Calculated properties

* R-3m NiBr2(0001) on R-3m BaGeF6(11-20): r²SCAN+rVV10 with HSE06 band edges valence offset (film less substrate) 3.55 eV, conduction offset (film less substrate) -1.72 eV
* I-42d CuAlTe2(103) on R-3 CaSnF6(01-12): r²SCAN+rVV10 with HSE06 band edges valence offset (film less substrate) 6.47 eV, conduction offset (film less substrate) 0.608 eV
* Sb2S3 (101)/BaF2 (111), fit 3: r²SCAN+rVV10 with HSE06 band edges valence offset (film less substrate) 3.38 eV, conduction offset (film less substrate) -3.67 eV
* SrZn2As2 (0001)/Xe (111): r²SCAN+rVV10 with HSE06 band edges valence offset (film less substrate) 3.29 eV, conduction offset (film less substrate) -2.59 eV
* monoclinic BiVO4 (010)/CaSO4 (010): r²SCAN+rVV10 with HSE06 band edges valence offset (film less substrate) 0.730 eV, conduction offset (film less substrate) -4.35 eV
* InGaSb2 (112) [zincblende (110)]/Th2N2Te (103): r²SCAN+rVV10 with HSE06 band edges valence offset (film less substrate) 1.08 eV, conduction offset (film less substrate) -0.857 eV
* F-43m TiPtSn(110) on Immm Na2PtO2(001), fit 2: r²SCAN+rVV10 with HSE06 band edges valence offset (film less substrate) 0.981 eV, conduction offset (film less substrate) -1.00 eV
* LaN (100)/hexagonal GaN (11-20): r²SCAN+rVV10 with HSE06 band edges valence offset (film less substrate) 0.309 eV, conduction offset (film less substrate) -2.25 eV
* MoO3 (100)/PtGeSe (010): r²SCAN+rVV10 with HSE06 band edges valence offset (film less substrate) -2.36 eV, conduction offset (film less substrate) -0.0563 eV
* BeO (11-20)/BaS (100): r²SCAN+rVV10 with HSE06 band edges valence offset (film less substrate) -2.60 eV, conduction offset (film less substrate) 3.93 eV
* Y2MoO6 (110)/CuInS2 (103): r²SCAN+rVV10 with HSE06 band edges valence offset (film less substrate) -2.25 eV, conduction offset (film less substrate) -0.105 eV
* P-3m1 SrZn2As2(0001) on P63/mmc MoSe2(0001): r²SCAN+rVV10 with HSE06 band edges valence offset (film less substrate) 0.719 eV, conduction offset (film less substrate) 0.405 eV
* P-4m2 InGaP2(112) [zincblende (110)] on I4mm BaSrTi2O6(100) [perovskite (110)]: r²SCAN+rVV10 with HSE06 band edges valence offset (film less substrate) 3.03 eV, conduction offset (film less substrate) 1.51 eV
* ZnO (0001)A/MgBr2 (0001): r²SCAN+rVV10 with HSE06 band edges valence offset (film less substrate) -0.270 eV, conduction offset (film less substrate) -3.21 eV
* Ca3SnO (110)/Ca3GeO (121): r²SCAN+rVV10 with HSE06 band edges valence offset (film less substrate) 0.370 eV, conduction offset (film less substrate) 0.000981 eV
* Cmc21 Sr2Nb2O7(010) on Fd-3m Si(110), fit 2: r²SCAN+rVV10 with HSE06 band edges valence offset (film less substrate) -3.35 eV, conduction offset (film less substrate) -0.410 eV